Simulation summary

According to r2SCAN+rVV10, 2D SnSe (monolayer, SnS prototype) (at -2% biaxial strain, in a form with the cell's two metals shifted opposite ways, on the polar form's lattice) (remark: not checked against measurements) has a relative energy (polar phase set to zero) of 38.70 meV per 4-atom cell. At the r2SCAN level, an SnS-type monolayer of SnTe (in a form with no polar shift, on the polar form's lattice) (remark: not checked against measurements) shows a relative energy (polar phase set to zero) of 39.21 meV per 4-atom cell. At the HSE06 on r2SCAN+rVV10 geometries level, 2D GeSe (monolayer, SnS prototype) (at -2% strain along the armchair axis with the other axis held, in a form with no polar shift, on the polar form's lattice) (remark: not checked against measurements) shows a relative energy (polar phase set to zero) of 418.52 meV per 4-atom cell. At the r2SCAN level, an SnS-type monolayer of GeS (at +2% strain along the zigzag axis with the other axis held, in a form with the polar displacement turned along the zigzag axis, on the polar form's lattice) (remark: not checked against measurements) shows a relative energy (polar phase set to zero) of 922.79 meV per 4-atom cell.